According to DFT-HSE06, IrSbTe in P213, #198 has a hole mass (harmonic mean over directions) of 0.257 m_e. At the AM05 level, CsRb2K2LiBi2 in R-3m, #166 (remark: doubtful: the gap is so narrow that the bands may be inverted) shows a hole mass (harmonic mean over directions) of 0.892 m_e. At the OFR2 level, Ga3AlBAs5 in Imm2, #44 shows a hole mass (harmonic mean over directions) of 0.148 m_e. At the SOGGA level, a two-dimensional crystal of PbZnSeTe in P3m1, #156 (3-layer) shows a hole mass (harmonic mean over directions) of 0.706 m_e. At the rVV10 level, a two-dimensional crystal of SnGeO3 in P21/c, #14 (layer number N = 1) shows a hole mass (harmonic mean over directions) of 1.126 m_e. According to rVV10, InAlS3 in C2/m, #12 has a hole mass (harmonic mean over directions) of 1.587 m_e, a shear modulus (Hill average) of 14.90 GPa, a Young's modulus (Hill average) of 38.65 GPa and a Poisson's ratio (Hill average) of 0.297. At the rSCAN level, Ca9Te2SeC9 in P-62m shows a hole mass (harmonic mean over directions) of 0.486 m_e, a median energy of the optical transitions of 5.226 eV and an energy of mixing from Ca3SeC3 and Ca3TeC3 in the P-6m2 structure of 2.699 meV/atom. According to DFT-r2SCAN, HgGaAlS3Se in P1 has a hole mass (harmonic mean over directions) of 0.479 m_e. At the DFT-PBEsol level, Sr2Sc2O5 in C2/m shows a hole mass (harmonic mean over directions) of 1.391 m_e, a shear modulus (Hill average) of 44.28 GPa, a Young's modulus (Hill average) of 113.3 GPa, a Poisson's ratio (Hill average) of 0.280 and a longitudinal speed of sound in a polycrystal of 5.739 km/s. According to DFT-HSE06, Cs2HfBr5I in I4mm, #107 has a hole mass (harmonic mean over directions) of 1.040 m_e. At the r2SCAN+D4 level, Mg2ZnCd2O5 in Cm (remark: doubtful) shows a hole mass (harmonic mean over directions) of 0.840 m_e. At the DFT-r2SCAN level, Cd2HgS2Te in Imm2, #44 (remark: doubtful) shows a hole mass (harmonic mean over directions) of 0.175 m_e.